Computed values

a-Al2O3 (7.2 OH/nm²), reaction iPrOH → OiPr* + H* (by O-H scission; iPrOH = isopropanol), 1.11 nm² cell, gas at 10 Pa by transition-state theory on ωB97M-V//r2SCAN+rVV10 (remark: r2SCAN+rVV10 missed its lab check on sticking probabilities; one patch of a glass that a learned potential made; the product can fall back, so it assumes a further step that takes 1 s; the product is barely a minimum; the slab has a lower form; with estimated vibrations) => log10 of the net rate per site in s⁻¹, ignoring competing reactions (150 °C) -7.6, log10 of the net rate per site in s⁻¹, ignoring competing reactions (250 °C) -8.1, log10 of the net rate per site in s⁻¹, ignoring competing reactions (350 °C) -9.0, log10 of the net rate per site in s⁻¹, ignoring competing reactions (450 °C) -9.7
clean ruthenium (0001) surface, reaction [C5H6O2]H* + Ru(EtCp)(dmpd) → [C5H6O2]Ru(EtCp)* + Hdmpd (Ru(EtCp)(dmpd) = (2,4-dimethylpentadienyl)(ethylcyclopentadienyl)ruthenium) at a full inhibitor layer of acetylacetone (enol) (bound by Hacac → C5H7O2* + ½ H2; 2.5 per nm²), 1.57 nm² cell, gas at 10 Pa by transition-state theory on optB88-vdW//r2SCAN+rVV10 (remark: not checked against measurements; from a constrained structure, not a true saddle; the top may be a constrained point on the way into the layer; with estimated vibrations) => log10 of the net rate per site in s⁻¹, ignoring competing reactions (150 °C) -11.1, log10 of the net rate per site in s⁻¹, ignoring competing reactions (250 °C) -9.2, log10 of the net rate per site in s⁻¹, ignoring competing reactions (350 °C) -7.9
clean platinum (111) surface, reaction MoCl5 → MoCl4* + Cl*, 1.07 nm² cell, gas at 10 Pa by transition-state theory on optB88-vdW//r2SCAN+rVV10 (remark: r2SCAN+rVV10 missed its lab check on sticking probabilities; includes a change of the surface's moments; its electronic state is in doubt; the product can fall back, so it assumes a further step that takes 1 s) => log10 of the net rate per site in s⁻¹, ignoring competing reactions (150 °C) 0.4, log10 of the net rate per site in s⁻¹, ignoring competing reactions (250 °C) 0.4, log10 of the net rate per site in s⁻¹, ignoring competing reactions (350 °C) 0.4, log10 of the net rate per site in s⁻¹, ignoring competing reactions (450 °C) 0.4
a-SiO2 (4.1 OH/nm²), reaction O-[C3H9Si]* + Ru(EtCp)2 → O-Ru(EtCp)* + [C3H9Si]EtCp (Ru(EtCp)2 = bis(ethylcyclopentadienyl)ruthenium) at a full inhibitor layer of (diethylamino)trimethylsilane (bound by SiMe3(NEt2) + H* → SiC3H9* + C4H11N; 2.8 per nm²), 1.45 nm² cell, gas at 10 Pa by transition-state theory on ωB97M-V//r2SCAN+rVV10 (remark: not checked against measurements; a structure isn't fully relaxed; from a constrained structure, not a true saddle; one patch of a glass that a learned potential made; the final products' energy is unknown; the slab has a lower form; with estimated vibrations) => log10 of the net rate per site in s⁻¹, ignoring competing reactions (150 °C) -30.0, log10 of the net rate per site in s⁻¹, ignoring competing reactions (250 °C) -24.9, log10 of the net rate per site in s⁻¹, ignoring competing reactions (350 °C) -21.4
clean tungsten (110) surface, reaction C6H6 → C6H5* + H* (by C-H scission), 1.13 nm² cell, gas at 10 Pa by transition-state theory on r2SCAN+rVV10 (remark: this method missed its lab check on sticking probabilities; assumes that the H is carried off) => log10 of the net rate per site in s⁻¹, ignoring competing reactions (150 °C) 4.0, log10 of the net rate per site in s⁻¹, ignoring competing reactions (250 °C) 4.4, log10 of the net rate per site in s⁻¹, ignoring competing reactions (350 °C) 4.4, log10 of the net rate per site in s⁻¹, ignoring competing reactions (450 °C) 4.3
NH2/NH-terminated amorphous Si3N4 (4.3 NH2/nm², 4.3 NH/nm²), reaction [C5H7O2]* + Ru(chd)(CO)3 → [C5H7O2]Ru(chd)(CO)2* + CO (Ru(chd)(CO)3 = tricarbonyl(1,3-cyclohexadiene)ruthenium) at a full inhibitor layer of acetylacetone (enol) (bound by Hacac + NH2* → C5H7O2* + NH3; 3.4 per nm²), less one molecule per cell,, 1.16 nm² cell, gas at 10 Pa by transition-state theory on optB88-vdW//r2SCAN+rVV10 (remark: not checked against measurements; a lower path may exist; from a constrained structure, not a true saddle; its edge-sharing tetrahedra may be unusually reactive; one patch of a glass that a learned potential made; the separated products may be too high; the slab has a lower form; with estimated vibrations) => log10 of the net rate per site in s⁻¹, ignoring competing reactions (150 °C) -11.8, log10 of the net rate per site in s⁻¹, ignoring competing reactions (250 °C) -9.7, log10 of the net rate per site in s⁻¹, ignoring competing reactions (350 °C) -8.3
clean molybdenum (110) surface, reaction C6H13* → C6H12 + H* at a full inhibitor layer of hexanethiol (bound by HexSH → C6H13* + S* + ½ H2; 2.6 per nm²), 1.54 nm² cell by transition-state theory on r2SCAN+rVV10 (remark: this method missed its lab check on layers' densities and losses; the loss may only thin the layer) => log10 of the net rate per site in s⁻¹, ignoring competing reactions (150 °C) 3.7, log10 of the net rate per site in s⁻¹, ignoring competing reactions (250 °C) 6.6, log10 of the net rate per site in s⁻¹, ignoring competing reactions (350 °C) 8.5, log10 of the net rate per site in s⁻¹, ignoring competing reactions (450 °C) 9.8
H/Si(100)-(2×1) at one H per dimer atom, reaction [C4H9O3P]H* + Hf(NMe2)4 → [C4H9O3P]Hf(NMe2)3* + HNMe2 (Hf(NMe2)4 = tetrakis(dimethylamido)hafnium) at a full inhibitor layer of butylphosphonic acid (bound by BuPO3H2 + H* → PC4H10O3* + H2; 5.1 per nm²), less one molecule per cell,, 1.18 nm² cell, gas at 10 Pa by transition-state theory on HSE06-D3(BJ)//r2SCAN+rVV10 (remark: not checked against measurements; with estimated vibrations) => log10 of the net rate per site in s⁻¹, ignoring competing reactions (150 °C) -16.6, log10 of the net rate per site in s⁻¹, ignoring competing reactions (250 °C) -14.6, log10 of the net rate per site in s⁻¹, ignoring competing reactions (350 °C) -13.2
hydroxylated monoclinic ZrO2(-111), with 4.5 bridging OH per nm², reaction C5H7O2* + H* → Hacac at a full inhibitor layer of acetylacetone (enol) (bound by Hacac + OH* → C5H7O2* + H2O; 3.0 per nm²), 1.33 nm² cell by transition-state theory on optB88-vdW//r2SCAN+rVV10 (remark: r2SCAN+rVV10 missed its lab check on layers' densities and losses; a higher saddle may lie on the way; from a constrained structure, not a true saddle; the loss may only thin the layer; with estimated vibrations) => log10 of the net rate per site in s⁻¹, ignoring competing reactions (150 °C) -18.6, log10 of the net rate per site in s⁻¹, ignoring competing reactions (250 °C) -12.5, log10 of the net rate per site in s⁻¹, ignoring competing reactions (350 °C) -8.3, log10 of the net rate per site in s⁻¹, ignoring competing reactions (450 °C) -5.3
clean copper (111) surface, reaction MoO2Cl2 → MoO2Cl* + Cl* at a full inhibitor layer of ethanol (bound by EtOH → C2H5O* + ½ H2; 4.7 per nm²), 1.48 nm² cell, gas at 10 Pa by transition-state theory on r2SCAN+rVV10 (remark: not checked against measurements; the product can fall back, so it assumes a further step that takes 1 s; with estimated vibrations) => log10 of the net rate per site in s⁻¹, ignoring competing reactions (250 °C) 1.8, log10 of the net rate per site in s⁻¹, ignoring competing reactions (400 °C) 1.5, log10 of the net rate per site in s⁻¹, ignoring competing reactions (550 °C) 0.1
clean TiN(100), reaction [C4H4N]* + MoO2Cl2 → Cl* + [C4H4N]MoO2Cl* at a full inhibitor layer of pyrrole (bound by pyrrole → C4H4N* + ½ H2; 3.9 per nm²), 1.78 nm² cell, gas at 10 Pa by transition-state theory on optB88-vdW//r2SCAN+rVV10 (remark: not checked against measurements; its electronic state is in doubt; other bonds change too; the product can fall back, so it assumes a further step that takes 1 s; with estimated vibrations) => log10 of the net rate per site in s⁻¹, ignoring competing reactions (250 °C) -2.3, log10 of the net rate per site in s⁻¹, ignoring competing reactions (400 °C) -2.6, log10 of the net rate per site in s⁻¹, ignoring competing reactions (550 °C) -4.8
a-MoO3 with 4.1 OH/nm² (Mo native oxide model), reaction RuO4 → RuO4 (which only trades O with the surface, and is left with no bond to it), 1.46 nm² cell, gas at 10 Pa by transition-state theory on HSE06-D3(BJ)//r2SCAN+rVV10 (remark: r2SCAN+rVV10 missed its lab check on sticking probabilities; a product has no bond to the surface, and might desorb; an upper limit; from a constrained structure, not a true saddle; one patch of a glass that a learned potential made; the product can fall back, so it assumes a further step that takes 1 s; with estimated vibrations) => log10 of the net rate per site in s⁻¹, ignoring competing reactions (150 °C) -11.7, log10 of the net rate per site in s⁻¹, ignoring competing reactions (250 °C) -9.2, log10 of the net rate per site in s⁻¹, ignoring competing reactions (350 °C) -9.0, log10 of the net rate per site in s⁻¹, ignoring competing reactions (450 °C) -9.3
a-HfO2 (6.7 OH/nm²), reaction O-H* + HfCp(NMe2)3 → O-Hf(C5H5)(NMe2)2* + HNMe2 (HfCp(NMe2)3 = (cyclopentadienyl)tris(dimethylamido)hafnium) at a full inhibitor layer of butyl(dimethylamino)dimethylsilane (bound by SiMe2(nBu)(NMe2) + H* → SiC6H15* + C2H7N; 2.5 per nm²), 1.19 nm² cell, gas at 10 Pa by transition-state theory on ωB97M-V//r2SCAN+rVV10 (remark: not checked against measurements; from a constrained structure, not a true saddle; one patch of a glass that a learned potential made; the final products' energy is unknown; with estimated vibrations) => log10 of the net rate per site in s⁻¹, ignoring competing reactions (150 °C) -72.4, log10 of the net rate per site in s⁻¹, ignoring competing reactions (250 °C) -60.0, log10 of the net rate per site in s⁻¹, ignoring competing reactions (350 °C) -51.5
a-TiO2 (4.1 OH/nm²), reaction O-H* + Hf(MeCp)2Me(OMe) → O-Hf(MeCp)2(OMe)* + CH4 (Hf(MeCp)2Me(OMe) = methoxo(methyl)bis(methylcyclopentadienyl)hafnium), 1.46 nm² cell, gas at 10 Pa by transition-state theory on optB88-vdW//r2SCAN+rVV10 (remark: r2SCAN+rVV10 missed its lab check on sticking probabilities; one patch of a glass that a learned potential made) => log10 of the net rate per site in s⁻¹, ignoring competing reactions (150 °C) 4.1, log10 of the net rate per site in s⁻¹, ignoring competing reactions (250 °C) 4.1, log10 of the net rate per site in s⁻¹, ignoring competing reactions (350 °C) 4.0, log10 of the net rate per site in s⁻¹, ignoring competing reactions (450 °C) 3.3
amorphous WO3 with 4.1 OH/nm² (model of the native oxide on W), reaction [C4H12NSi]H* + Ru(EtCp)2 → [C4H12NSi]Ru(EtCp)* + EtCpH (Ru(EtCp)2 = bis(ethylcyclopentadienyl)ruthenium) at a full inhibitor layer of bis(dimethylamino)dimethylsilane (bound by SiMe2(NMe2)2 + 2 H* → SiC4H13N* + C2H7N; 2.0 per nm²), less one molecule per cell,, 1.46 nm² cell, gas at 10 Pa by transition-state theory on HSE06-D3(BJ)//r2SCAN+rVV10 (remark: not checked against measurements; a structure isn't fully relaxed; one patch of a glass that a learned potential made; with estimated vibrations) => log10 of the net rate per site in s⁻¹, ignoring competing reactions (150 °C) -32.7, log10 of the net rate per site in s⁻¹, ignoring competing reactions (250 °C) -26.7, log10 of the net rate per site in s⁻¹, ignoring competing reactions (350 °C) -22.6
(0001) surface of wurtzite CoO bearing 5.7 bridging OH groups per square nanometre, representing cobalt native oxide, reaction [C4H9S]* + Hf(NMe2)4 → NMe2* + [C4H9S]Hf(NMe2)3 (Hf(NMe2)4 = tetrakis(dimethylamido)hafnium) at a full inhibitor layer of butanethiol (bound by BuSH + OH* → C4H9S* + H2O; 5.7 per nm²), less one molecule per cell,, 1.40 nm² cell, gas at 10 Pa by transition-state theory on HSE06-D3(BJ)//r2SCAN+rVV10 (remark: not checked against measurements; from a constrained structure, not a true saddle; the final products' energy is unknown; with estimated vibrations) => log10 of the net rate per site in s⁻¹, ignoring competing reactions (150 °C) -61.6, log10 of the net rate per site in s⁻¹, ignoring competing reactions (250 °C) -50.9, log10 of the net rate per site in s⁻¹, ignoring competing reactions (350 °C) -43.5
dimerized (100) face of Si0.5Ge0.5 (2×1 reconstruction, every dimer atom singly H-terminated), reaction Si-H* + Ge2H6 → Si-GeH2(GeH3)* + H2, 1.22 nm² cell, gas at 10 Pa by transition-state theory on optB88-vdW//r2SCAN+rVV10 (remark: r2SCAN+rVV10 missed its lab check on sticking probabilities; one random arrangement of the alloy; with estimated vibrations) => log10 of the net rate per site in s⁻¹, ignoring competing reactions (150 °C) -17.8, log10 of the net rate per site in s⁻¹, ignoring competing reactions (250 °C) -14.2, log10 of the net rate per site in s⁻¹, ignoring competing reactions (350 °C) -11.8, log10 of the net rate per site in s⁻¹, ignoring competing reactions (450 °C) -10.0